Pb$_{3}$Ga$_{3}$Ge$_{2}$SbO$_{14}$ [P321, #150] was studied in HSE06, where its a equals 8.482 Å and its c lattice constant equals 5.130 Å.
Within r2SCAN, In$_{4}$Al$_{3}$PAs$_{6}$ [R3m, #160] is found to have an a of 4.162 Å and a c lattice constant of 71.63 Å.